First-principles data

A neutral Te$_{\mathrm{Ga}}$ center (site 2 of 4) in Ga4 S1 Se2 Te1 (P3m1) (32-atom cell, chemical potentials of the pure elements) was studied in PET-OMat-S (machine-learned potential) (remark: doubtful: it includes the strain energy of another functional's geometry), where its formation enthalpy equals 2.56 eV. Within GGA-PBE, Au substituting for Ag in Ag (Fm-3m) (3.7% Au) is found to have a length of lattice vector a of 4.151 Å, an average of the 12 shortest interatomic distances from the doping site of 2.938 Å and a relative change in volume per atom of 0.204 %. Within PBEsol+D3(BJ), Ga1 In1 O3 (Cm) (remark: doubtful: it includes the strain energy of another functional's geometry) is found to have an E$_{form}$ of -1.71 eV atom⁻¹. Within GGA-PBEsol, the (100) surface plane of As1 In2 N1 (Pmn2$_{1}$) (d$_{slab}$ = 3.9 Å) (remark: doubtful: it includes the strain energy of another functional's geometry) is found to have a specific surface energy of 0.48 J m-2. Within PBE+D3(BJ), a N$_{\mathrm{S}}$ center (next to 3 Nb) in Nb1 S2 Se2 W1 (P3m1) (1 of 8 replaced) is found to have a substitutional energy of 1.27 eV. Within optB86b-vdW, the (100) surface of TiAg (P4/nmm) (7.1 Å film) is found to have an electronic DOS in a window of about ±0.2 eV centered on the Fermi energy of 0.915 states/eV per atom. Within GGA-PBEsol, the (100) surface plane of Ge1 Sc2 Se2 Te2 (Imm2) (d$_{slab}$ = 8.4 Å) is found to have an E$_{vac}$ − E$_{VBM}$ of 4.55 eV. Within GGA-PBEsol, Ag1 Cu1 Ni1 Sn1 (F$\bar{4}$3m) is found to have an electronic DOS in a window of about ±0.2 eV centered on the Fermi energy of 0.417 states/eV per atom and an average v$_{F}$ of 7.992 10⁵ m/s. Within PBE+D3, Al1 As1 In1 P1 (P3m1) is found to have a calculated largest energy gap near the Fermi level of 1.215 eV and a calculated electronic gap between occupied and empty levels of 1.215 eV. The (010) surface of HfZrSe4 (P21/m) (4.0 Å film) was studied in HSE06@PBE, where its E$_{vac}$ − E$_{VBM}$ equals 6.47 eV. Within LDA, the (0001) surface plane of Pt2 Si3 (P6$_{3}$/mmc) (d$_{slab}$ = 18.2 Å) is found to have a vacuum work function of 4.56 eV. Within rVV10, Mo1 Nb2 S10 W2 (Cm) is found to have an electronic DOS in a window of about ±0.4 eV centered on the Fermi energy of 0.389 states/eV per atom.